DFT results

Formula & Symmetry & System & Theory & Remark & Result \\
\hline
TiNbN & P4/nmm & - & r2SCAN & - & volumetric mass density 6.590 g/cm3; average nearest-neighbor distance ⟨d$_{NN}$⟩ 2.058 Å; unit-cell edge length a 3.130 Å; unit-cell parameter c 7.964 Å; Ti-site bond distance averaged over the first neighbor shell 1.998 Å \\
MgCaGe$_3$ & Pmn2$_1$ & - & r2SCAN & - & cell volume per atom 24.5 Å^3/atom \\
magnesium chromate & Cmcm & in the MgMoO$_4$ lattice & SCAN & - & calculated minimum vertical band gap 2.563 eV \\
TiSi5C6 & R3 & - & PBEsol & without LO-TO splitting & highest Γ-point phonon frequency 820 cm^-1 \\
MgRbN$_3$O$_6$ & R3 & - & PBEsol & doubtful & orientationally averaged effective hole mass (harmonic average) 3.521 m_0 \\
AuAg$_2$MnS$_4$ & I$\bar{4}$2m & biaxial ε$_∥$ = +1%, (001) plane & r²SCAN+rVV10 & - & density of states N(E) averaged over approximately E$_F$ ± 0.2 eV 0.469 states/eV per atom; spin polarization near E$_F$ 50.17 %; maximum local spin moment 2.999 μ_B; E$_{strained}$ − E$_{unstrained}$ 0.269 meV/atom; mean in-plane normal stress in the tension-positive convention 0.218 GPa \\
InAlBP3 & Cm & on the lattice of InAlBAs3 & HSE06 & - & calculated bandgap energy 1.39 eV \\
ZnRbP & P4/nmm & - & PET-OMat-S (machine-learned potential) & - & c$_{44}$ 14.10 GPa; ν (Hill average) 0.220; longitudinal acoustic velocity (polycrystalline average) 3.369 km s⁻¹; transverse wave speed c$_T$ in a polycrystalline solid 2.019 km s⁻¹; elastic-constant Debye temperature T$_D$ 226.6 K \\
InSr$_3$ & P4/mmm & - & PBEsol & - & cell volume per atom 42.2 Å^3/atom \\
Al$_2$MgSe$_4$ & Fd$\bar{3}$m & - & PBEsol & - & orientationally averaged effective hole mass (harmonic average) 0.617 m_0; Hill-averaged shear modulus G$_H$ 27.51 GPa; aggregate Young's modulus Y (VRH) 72.64 GPa; c$_{11}$ 85.66 GPa; c$_{12}$ 58.39 GPa \\
HfInNaF$_6$ & P312 & - & PBEsol & without LO-TO splitting & highest Γ-point phonon frequency 568 cm^-1 \\
HfBi$_2$CdO$_6$ & R3 & - & PBEsol & - & calculated bandgap energy 2.94 eV \\